Simulation summary

Crystal  Case  Method  Remark  Common logarithm of the net per-site reaction rate in s⁻¹ at 150 °C, competition from other reactions ignored  Common logarithm of the net per-site reaction rate in s⁻¹ at 250 °C, competition from other reactions ignored  Common logarithm of the net per-site reaction rate in s⁻¹ at 350 °C, competition from other reactions ignored
amorphous HfO$_{2}$ with 6.7 OH/nm²  reaction [C6H4N3]* + Hf(NMe2)4 → NMe2* + [C6H4N3]Hf(NMe2)3* (Hf(NMe2)4 = tetrakis(dimethylamido)hafnium) at a full inhibitor layer of benzotriazole (bound by benzotriazole + OH* → C6H4N3* + H2O; 4.2 per nm²), less one molecule per cell,, 1.19 nm² periodic slab, gas held at 10 Pa  transition-state theory on ωB97M-V//r2SCAN+rVV10  not checked against measurements; from a constrained structure, not a true saddle; in the adsorbed product the ligand only bridges to the surface; one patch of a glass that a learned potential made; the product can fall back, so it assumes a further step that takes 1 s; the top is only an upper limit; the top may be a constrained point on the way into the layer; the top of the way in, as none of the reaction's own was located; with estimated vibrations  -7.9  -9.7  -11.5